Simulation summary

Ru(EtCp)2/Mo(110) (clean surface), not dissociated, surface concentration 0.89E14 cm-2 by r²SCAN+rVV10 (remark: this method missed its lab check; partly dissociated, with a bond stretched by over 18%) => adsorption energy (negative if bound) -3.94 eV
atomic Cl adsorbate on the Si termination of CoSi2(111) after preadsorption of H to an areal density of 10.8 atoms/nm², lateral cell area: 1.12 nm² by RPBE//rev-vdW-DF2 (remark: the same calculation in rev-vdW-DF2 missed its lab check on clean surfaces) => adsorption energy (negative if bound) -3.15 eV, change in adsorption energy from the clean surface (positive if weaker) -0.40 eV